DFT results

Task: estimate the HSE06 result for Ni4BP (space group C2/c).
Answer: computed E_gap 0.0 eV